[DFT (LDA)] (110) tetragonal Al2NiTi surface [No. 123], 8.0 Å thick: work function = 4.6 eV
[MVS] V3Mn [Fm-3m], (110) surface, 4.1 Å film: work function = 4.7 eV
[DFT-HSE06] HfAu5Zn4 [P4/mmm], (110) surface, 6.6 Å film: work function = 4.5 eV
[mBEEF] (100) orthorhombic Pd2MgCa2 surface [No. 71], 4.3 Å thick: work function = 3.4 eV
[DFT-PBEsol] V4Pd5 [I4/mmm], (001) surface, 3.7 Å film: work function = 4.6 eV
[optB88-vdW] Pd2Te2SeS, chlorine at the selenium position (Cl_Se) in a sheet, sublattice concentration 1/4 (remark: doubtful): work function = 6.1 eV
[r2SCAN+SOC] (110) cubic InPdPtY surface [No. 216], 9.5 Å thick: work function = 3.6 eV
[DFT-HSE06] Ti4AlSb, (110) film, about 10 Å thick (on the ordered crystal's own axes), with Ta for the outermost Ti: work function = 3.5 eV